First-principles data

compound  symmetry  method  remark  resistivity–mean free path product for transport along a, constant-λ approximation [×10⁻¹⁶ Ω m²]  (ρ₀λ)_c, constant mean free path [×10⁻¹⁶ Ω m²]  directionally averaged resistivity–mean free path product, constant-λ approximation [×10⁻¹⁶ Ω m²]
CaCu5-type SrCu5  P6/mmm  DFT-PBEsol  not checked against measurements  12.7  7.24  10.2